Simulation summary

According to PBEsol ΔSCF on r²SCAN+rVV10 geometries, an O atom (bonded to H and C; donating an H bond to O) of intact adsorbed acetylacetone (enol) on beta-Ga2O3 (010) (clean surface) (θ = 0.73 nm⁻²) (remark: its lab check passed, but had no case like this; the surface is metastable, as it has a lower form; at best metastable, as a reacted form is lower; a bond of the surface opens) has a core-level O 1s binding energy (from the vacuum level of the adsorbate-free surface, calibrated to one measured line) of 537.40 eV and a core-level O 1s binding-energy shift (relative to the substrate's own line) of 0.97 eV. At the RPBE ΔSCF on r²SCAN+rVV10 geometries level, an O atom (bonded to C; one of 3 alike) of intact adsorbed W(CO)6 on uncovered (110) face of tungsten (θ = 0.88 nm⁻²) (remark: its lab check passed, but had no case like this; partly dissociated, with a bond stretched by over 18%; at best metastable, as a reacted form is lower; a charge-transfer final state, so the main line may lie higher) shows a core-level O 1s binding energy (from the Fermi level, calibrated to one measured line) of 532.52 eV.